DFT results

HSE06 predicts that the cesium tin bromide Cs4Sn3Br10 (space group I4/mmm) has a theoretical Eg (direct) of 1.13 eV, a theoretical band gap in the presence of spin-orbit coupling of 0.89 eV and a theoretical Eg^dir (with SOC) of 0.89 eV.
r2SCAN+U+rVV10 gives the potassium magnesium titanium chloride KMgTiCl6 (space group C2/c) an E_form of -2.1 eV/atom.
HSE06 predicts that the lithium barium magnesium germanide Li2BaMg2Ge2 (space group R-3m) has a theoretical electronic band gap of 0.0 eV.
r²SCAN gives the calcium zinc oxide Ca4ZnO5 (space group I4) a mh* (ab plane) of 8.4 m_e and a hole effective mass along c of 1.2 m_e.
r2SCAN+U+rVV10 predicts that Mn3Sb2O4Br4 (space group Cmce) has a shortest Sb–O bond length of 1.94 angstrom, a shortest Mn–O bond length of 1.99 angstrom and a shortest Mn–Br bond length of 2.71 angstrom.
r²SCAN predicts that VNi4Pt4 (space group P1) has a mean Bader effective charge QB of V of 1.36 e, a mean Bader effective charge QB of Ni of 0.23 e and a mean Bader effective charge QB of Pt of -0.58 e.
r²SCAN gives Li2CaMg10 intermetallic (space group Fmmm) a mean atomic volume of 24 A^3/atom.
r²SCAN gives TaCoRhIr (space group Pmmm) a slope of ln(magnetic moment) vs. ln(volume) of 2.42 and a bulk modulus under hydrostatic loading of 260 GPa.